Computed values

## InGa4PBi4 in R3m
WC results
ΔHf: 0.06 eV/atom

## HfZr2 in P-62m
LDA results
remark: doubtful: it includes the strain energy of another functional's geometry
ΔHf: 0.05 eV/atom

## PtZnIn in F-43m
HSE06 results
ΔHf: -0.50 eV/atom

## Li4SSe in R-3m
r²SCAN results
ΔHf: -1.49 eV/atom

## HfZr2TiO8 in P-42m
rev-vdW-DF2 results
remark: doubtful: it includes the strain energy of another functional's geometry
ΔHf: -3.59 eV/atom

## ZrAgAl in I4mm
HSE06 results
ΔHf: -0.29 eV/atom

## KRbSe in F-43m
r²SCAN results
ΔHf: -1.27 eV/atom

## GaAl2N3 in C222
PBEsol results
ΔHf: -1.20 eV/atom

## Ti2AgH2 in I4/mmm
r²SCAN results
ΔHf: -0.26 eV/atom

## FeIn in Pm-3m
PBEsol results
ΔHf: 0.29 eV/atom

## Nb2Cr3Mo in R-3m
LDA results
ΔHf: 0.05 eV/atom

## LaSb2O4I in P4/mmm
LDA results
ΔHf: -2.26 eV/atom

## Gd2La2ON3 in Pm
r²SCAN results
ΔHf: -2.05 eV/atom

## ZrVB4 in P6/mmm
PBEsol results
ΔHf: -0.90 eV/atom

## BaAu2InS4 in I222
HSE06 results
ΔHf: -0.81 eV/atom

## CrAg3Te4 in P-43m
BLYP results
remark: doubtful: it includes the strain energy of another functional's geometry
ΔHf: -0.09 eV/atom